Calculated properties

Within BLYP, ScTlS2O8 [P-3m1] (remark: doubtful) is found to have a hole mass (harmonic mean over directions) of 2.463 m_e.

Within HISS, cubic krypton [Fm-3m] (remark: doubtful) is found to have a hole mass (harmonic mean over directions) of 2.667 m_e.

trigonal Na2PtC6N6 [P-31m] (+0.5% biaxial strain in the (0001) plane) was studied in PBEsol (remark: doubtful), where its hole mass (harmonic mean over directions) equals 3.427 m_e.

Within HSE06+D3(BJ), triclinic C14H16Cl2N2O6 [P-1] (-1.2% biaxial strain in the (100) plane) (remark: doubtful) is found to have a hole mass (harmonic mean over directions) of 4.584 m_e.

Within r2SCAN, tetragonal Ba2HfGeO6 [P4/mmm] (remark: doubtful) is found to have a hole mass (harmonic mean over directions) of 1.225 m_e.

Within LDA, trigonal Al6Se5S [P3m1] (+1.5% biaxial strain in the (0001) plane) is found to have a hole mass (harmonic mean over directions) of 0.541 m_e.

Within r²SCAN+D3(BJ), triclinic C2H7N3O2 [P-1] (-1.2% biaxial strain in the (010) plane) (remark: doubtful) is found to have a hole mass (harmonic mean over directions) of 3.677 m_e.

Within EV93, monoclinic Sr2Bi2O2S3 [C2/m] is found to have a hole mass (harmonic mean over directions) of 0.602 m_e.

monoclinic GaAl2Te3 [C2/m] was studied in r²SCAN+D3(BJ), where its hole mass (harmonic mean over directions) equals 0.477 m_e.

C3H5AuFN [P21/m] was studied in rVV10, where its hole mass (harmonic mean over directions) equals 2.180 m_e.

hexagonal SrHOCl [P63mc] was studied in MS-PBEl (remark: doubtful), where its hole mass (harmonic mean over directions) equals 6.729 m_e.

monoclinic C4H4FN3O [P21/c] (at 2 GPa) was studied in rVV10, where its hole mass (harmonic mean over directions) equals 3.006 m_e.

Within PBEsol, tetragonal Li10GeP2S12 [P42mc] is found to have a hole mass (harmonic mean over directions) of 2.111 m_e.

orthorhombic mercury sulfide [Pnma] was studied in v2-sregTM (remark: doubtful: the result may have an error that comes from the set-up or the analysis), where its hole mass (harmonic mean over directions) equals 0.993 m_e.

monoclinic Ag2CdSiS3Te [Cm] (+0.8% biaxial strain in the (001) plane) was studied in r2SCAN, where its hole mass (harmonic mean over directions) equals 0.776 m_e, its energy relative to the unstrained cell equals 0.465 meV/atom and its mean in-plane stress, positive in tension equals 0.423 GPa.

orthorhombic Ag4Cl2IBr [Ama2] was studied in LDA, where its hole mass (harmonic mean over directions) equals 0.587 m_e.

Within r2SCAN, double perovskite Ba2YSbO6 [Fm-3m] (+2.25% shear strain between [110] and [001]) (remark: doubtful) is found to have a hole mass (harmonic mean over directions) of 1.372 m_e.

monoclinic Ag2SbGaTe4 [C2] was studied in HSE06 (remark: doubtful), where its hole mass (harmonic mean over directions) equals 0.510 m_e.

orthorhombic MgHf2O5 [Cmcm] was studied in TM, where its hole mass (harmonic mean over directions) equals 1.025 m_e and its median energy of the optical transitions equals 9.118 eV.

monoclinic Sn2H2Cl4 [P21/c] was studied in r²SCAN+rVV10 (remark: doubtful), where its hole mass (harmonic mean over directions) equals 2.215 m_e.

Within PBEsol, triclinic Na8Mo2N4SO3 [P1] (at 7.5 GPa) (remark: doubtful) is found to have a hole mass (harmonic mean over directions) of 5.390 m_e.

monoclinic Cd5SnS5Se [Cm] was studied in LDA (remark: doubtful), where its hole mass (harmonic mean over directions) equals 1.537 m_e.

monoclinic Rb2Na3Br5 [C2/m] (+1% uniaxial strain along [001], other dimensions held) was studied in r2SCAN (remark: doubtful: differences from other cells or methods may come from unequal k-meshes, smearings or other settings), where its hole mass (harmonic mean over directions) equals 1.405 m_e, its energy relative to the unstrained cell equals 0.299 meV/atom and its uniaxial stress, positive in tension equals 0.263 GPa.

trigonal AgNa2Cl3 [P-3m1] was studied in LDA, where its hole mass (harmonic mean over directions) equals 1.492 m_e, its shear modulus (Hill average) equals 15.26 GPa, its Young's modulus (Hill average) equals 40.70 GPa, its elastic constant C11 equals 61.90 GPa and its elastic constant C12 equals 28.36 GPa.

monoclinic La2Bi4O9 [C2] was studied in PBEsol, where its hole mass (harmonic mean over directions) equals 1.988 m_e.

Tl2NbO3F [I4mm] (-1% uniaxial strain along [100]) was studied in PBEsol (remark: doubtful), where its hole mass (harmonic mean over directions) equals 0.854 m_e.

Within LDA, oxammite (C2H10N2O5) (at 4 GPa) (remark: doubtful) is found to have a hole mass (harmonic mean over directions) of 4.089 m_e.

cubic Li6PO5I [F-43m] (+1% biaxial strain in the (001) plane) was studied in r2SCAN (remark: doubtful), where its hole mass (harmonic mean over directions) equals 3.436 m_e.

Within PBEsol, triclinic C6H14N2O10 [P-1] (remark: doubtful) is found to have a hole mass (harmonic mean over directions) of 2.839 m_e.

Within r2SCAN, tetragonal Li2TlAsS4 [I-42m] (+1.5% biaxial strain in the (100) plane) (remark: doubtful) is found to have a hole mass (harmonic mean over directions) of 0.741 m_e.

Within TASK, cubic silicon tetrabromide [I-43m] (at 1 GPa) is found to have a hole mass (harmonic mean over directions) of 1.518 m_e.

Within PBEsol, tetragonal lanthanum copper oxysulfide [P4/nmm] is found to have a hole mass (harmonic mean over directions) of 0.715 m_e.